Calculated properties

## β-phase Si<sub>3</sub>N<sub>4</sub> (10-10) surface functionalized with NH<sub>2</sub> at 4.5 groups/nm² and NH at 4.5 groups/nm², etch step (*N)SiF3 + H2O(g) → *NH + SiF3(OH)(g) (H2O breaking the last Si-N back bond; once the site has reacted with 2 HF; the site also has a dative bond to *NH2), 1.32 nm² supercell
rev-vdW-DF2//r2SCAN+rVV10 results
remark: not checked against measurements; the by-product is still bonded
adsorbed product complex energy with respect to the isolated reactants: -1.05 eV
energy required to desorb the volatile reaction product: 1.00 eV